{"formula": "α-NaVO2", "case": "at the lattice parameters of NaCrO2", "xc": "PBEsol", "average nearest-neighbour interatomic distance [Å]": 2.103, "⟨d⟩ from the V site to its 6 NNs [Å]": 2.030}
{"formula": "In2GaAlSb4", "sg": "R3m", "xc": "PET-MAD-S 1.6 (machine-learned potential)", "volume per atom [Å^3/atom]": 32.1}
{"formula": "WTiGe2Si2", "sg": "P4mm", "xc": "MACE-MPA-0 (machine-learned potential)", "remark": "without LO-TO splitting", "ω_max(Γ) [cm^-1]": 296}
{"formula": "InGaAl2O6", "sg": "Pm", "xc": "PBEsol", "unit-cell edge length a [Å]": 5.989, "b [Å]": 3.052, "unit-cell edge length c [Å]": 12.15, "mass density [g/cm3]": 5.160, "average nearest-neighbour interatomic distance [Å]": 1.868, "conventional unit-cell parameter β [degrees]": 104.1}
{"formula": "AlBN2", "sg": "P3m1", "xc": "rev-vdW-DF2", "volume per atom [Å^3/atom]": 7.9}
{"formula": "Mo2Ru3Co", "sg": "Cm", "case": "ε_[010] = +2.4%, uniaxial", "xc": "PBE", "D(E) averaged from about 0.2 eV below to about 0.2 eV above EF [states/eV per atom]": 1.068, "energy relative to the unstrained structure [meV atom⁻¹]": 7.289, "uniaxial stress (+ tensile, − compressive) [GPa]": 6.729}
{"formula": "LuIn3", "sg": "Pm-3m", "xc": "vdW-DF-cx", "remark": "without LO-TO splitting", "ω_max(Γ) [cm^-1]": 143}
{"formula": "Mg2SnZnO4", "sg": "I4mm", "xc": "AM05", "remark": "doubtful", "harmonic mean of the directional hole effective masses [m_0]": 1.499}